## hexagonal Ag1 In3 Rh2 Y3 (space group P6̄2m, No. 189), Pb dopant on an In site, 16.7% Pb
r²SCAN+rVV10 results
density of states within about 0.4 eV of the Fermi level: 0.531 states/eV per atom

## monoclinic Al3 V2 (space group C2/m, No. 12), Ge dopant on an Al site (14-fold site), 16.7% Ge
r2SCAN results
remark: doubtful: the average over energy may be far from the value at the Fermi level itself, and can even change the other way
density of states within about 0.4 eV of the Fermi level: 0.451 states/eV per atom

## YNb2Fe2 (space group I4/mmm)
r²SCAN+rVV10 results
density of states within about 0.4 eV of the Fermi level: 0.677 states/eV per atom

## triclinic Al1 Cl5 Y4 (space group P1̄, No. 2), neutral vacant Cl site (site 3 of 3), 30-atom cell
LDA results
density of states within about 0.4 eV of the Fermi level: 0.473 states/eV per atom